Computed values

According to DFT-PBEsol, the band of the torsion of OH bonded to Si (mixed with the motion of the slab's own bonds; one mode per cell) at the reacting site after the step O-H* + SiMe3Cl → O-SiMe3* + HCl on SiO2 (amorphous, surface OH: 4.1 nm⁻²) (1.5 nm² supercell) (remark: not checked against measurements; one small patch, and a learned potential made the glass; the product may have lower forms; less sure, as it couples to atoms that were held; rough, from few k-points) has a per-cell infrared absorption intensity summed over x and y in the surface plane of 300 km/mol. According to DFT-PBEsol, the band of the symmetric Si-H stretch of SiH3 bonded to Ge (one mode per cell) at the reacting site after the step SiH4(g) → SiH3* + H* (at neighbouring atoms of two dimers in one row (bare Ge and bare Ge)) on adsorbate-free Si(001)-(2x1) (2.4 nm² supercell) (remark: not checked against measurements; the product may have lower forms) has a surface-normal component of the infrared intensity per cell of 18 km/mol.